compound & symmetry & system & method & remark & result & experiment \\
\hline
Cd$_{2}$ErGa & Cmcm, #63 & - & r2SCAN & 4f moments left out & magnetic moment 0.0 μB per atom & - \\
AlLi$_{4}$Mg$_{2}$Si & P-4m2, #115 & - & phonons alone in PBEsol, at 300 K & - & mean free path of electrons at 300 K 17.6 nm & - \\
Cl$_{6}$LaLiTl$_{2}$ & Fm-3m, #225 & - & r²SCAN+rVV10 & - & density 4.51 g/cm³; energy above competing phases 93 meV/atom; cohesive energy 3.83 eV/atom & - \\
Li$_{2}$Tl$_{5}$Tm & P4/mmm, #123 & - & PBEsol, Reuss's bound at 300 K & - & Reuss bulk modulus at 300 K by PBEsol 36 GPa & - \\
CaCu & P6$_{3}$/mmc, #194 & - & r²SCAN+rVV10 & - & volume 26 Å³ per atom & - \\
zincblende magnesium telluride & - & - & r2SCAN & - & density 3.73 g/cm³; energy above competing phases -524 meV/atom; cohesive energy 3.05 eV/atom & MgTe (phase not stated): cohesive energy 571 kJ/mol (heats of formation); MgTe (wurtzite, P63mc): density 3.85 g/cm³ \\
Ba2ZnS3 & Pnma & temperature: 300, bands: hse06, carriers: holes, doping: 19 & AMSET (r²SCAN's bands fitted to HSE06's, with spin-orbit coupling) & - & mobility of holes at 300 K by AMSET 6 cm²/(V s); mobility of holes at 300 K by AMSET along the second-best axis 6 cm²/(V s); share of polar phonons in the pure crystal's scattering of holes at 300 K 99 %; rate at which polar phonons scatter holes in the pure crystal at 300 K 226.3 per ps; mobility with 10¹⁹ holes per cm³ at 300 K by AMSET 9 cm²/(V s); conductivity with 10¹⁹ holes per cm³ at 300 K by AMSET 14 S/cm & - \\
NaP$_{3}$Rb & Fmmm, #69 & - & r2SCAN & - & magnetic moment 0.0 μB per atom & - \\
two-layer pseudowollastonite (CaSiO3) & C2/c & - & HSE06, on the structure from r²SCAN, of the electrons alone, at long wavelengths & - & refractive index in HSE06 1.621; birefringence in HSE06 0.039 & refractive index 1.611 (pseudowollastonite, at 589 nm); CaSiO3 (wollastonite, P-1): size of the birefringence 0.014 (at 589 nm, gamma minus alpha) \\
O$_{6}$Rb$_{2}$Se$_{2}$Sr & R-3m, #166 & - & r2SCAN & - & density 4.10 g/cm³; energy above competing phases 8 meV/atom; cohesive energy 4.09 eV/atom & - \\
Rb$_{2}$WO$_{4}$ (rubidium tungstate) & C2/m, #12 & - & HSE06, on the structure from r²SCAN, of the electrons alone, at long wavelengths & - & refractive index in HSE06 1.577; birefringence in HSE06 0.013 & - \\
B$_{4}$SbTi$_{3}$ & P-6m2, #187 & - & PBEsol & - & phonon-limited resistivity at 300 K 18 μΩ cm & - \\
Hg$_{2}$WO$_{4}$ (mercurous tungstate) & C2/c, #15 & - & r²SCAN+D4 & - & density 9.54 g/cm³; energy above competing phases -24 meV/atom & - \\
Mo$_{2}$NaO$_{8}$Tb & I-4, #82 & - & r2SCAN & - & formation energy -2.6 eV per atom & - \\
SSe$_{2}$Y$_{2}$ & Immm, #71 & - & r²SCAN+rVV10 & - & volume 27 Å³ per atom & - \\
ThAg2Bi2 & P-3m1 & - & r2SCAN & - & formation energy -0.2 eV per atom & - \\